MgHgZnSe₃ (Imm2, No. 44) by LDA => electron effective mass m* 0.08 m_e
lime (CaO), -3.6% equibiaxial strain in (110) by HLE17 => electron effective mass m* 0.65 m_e; vs experiment: unstrained CaO (phase not stated): electron mass 0.5 m_e (700 K, Hall mobility)
Ba₃PbS₄ (P4/mmm, No. 123) by r2SCAN => electron effective mass m* 0.27 m_e
Zn2GaAl3O8 (Cm) by r2SCAN => electron effective mass m* 0.33 m_e
orthorhombic barium disilicide (Pnma, No. 62), +2.4% equibiaxial strain in (100) by PBEsol => electron effective mass m* 0.35 m_e
Mg2CuAlS4 (I-42m), on the lattice of Mg2CuAlSe4 by PBEsol => electron effective mass m* 0.20 m_e
Zr₂N₂O (I4/mmm, No. 139), +3% equibiaxial strain in (100) by SCAN+rVV10 (remark: doubtful) => electron effective mass m* 0.41 m_e
NaSc₂SbO₆ (R3, No. 146) by HSE06 => electron effective mass m* 0.61 m_e
Na3TaF8 (C2/c), -1% biaxial strain in the (100) plane by r2SCAN (remark: doubtful) => electron effective mass m* 7.71 m_e
YbAsO4 (I41/amd), +3% uniaxial strain along [001], other dimensions held by r2SCAN => electron effective mass m* 0.43 m_e
HgInN₃O₆ (R3, No. 146) by PBEsol => electron effective mass m* 0.43 m_e
PbGeTeO₆ (P6̄c2, No. 188), using the BaGeTeO₆ cell parameters by PBEsol => electron effective mass m* 0.37 m_e
GaScO₃ (R3m, No. 160) by r2SCAN => electron effective mass m* 0.30 m_e
ordered PbHg₀.₅Zn₀.₅S₂ (R3m, No. 160) by PBEsol => electron effective mass m* 0.58 m_e
TlRbSn₂O₃ (R3̄m, No. 166) by rSCAN => electron effective mass m* 0.42 m_e
ScGeBiTe₄, freestanding sheet, isotropic in-plane strain of +1.5% by mTASK => electron effective mass m* 0.46 m_e
barium metaniobate (BaNb₂O₆) (Pmma, No. 51), +1.2% equibiaxial strain in (001) by r2SCAN => electron effective mass m* 0.66 m_e
Mg₂Cd₅S₇ (R3m, No. 160) by r2SCAN => electron effective mass m* 0.19 m_e
C10H10Cl2ZnN6O2 (P-1), on the lattice of C10H10Cl2HgN6O2 by r2SCAN+D3(BJ)-ATM (remark: doubtful) => electron effective mass m* 5.57 m_e
Mg2Hg3ZnS6 (P3m1), at 0.5 GPa by EV93 => electron effective mass m* 0.17 m_e
ordered BeGeP₁.₅Sb₀.₅ (C2, No. 5) by HSE06 => electron effective mass m* 0.33 m_e
ordered PbMgS₀.₅Se₁.₅ (P4mm, No. 99), ε_biax = +3% in the (110) plane, all other strains zero by LDA => electron effective mass m* 0.62 m_e
Rb3RhH6 (Fm-3m), at 6 GPa by PBEsol => electron effective mass m* 0.55 m_e
Hg3Ga2O6 (R-3c) by r2SCAN => electron effective mass m* 0.78 m_e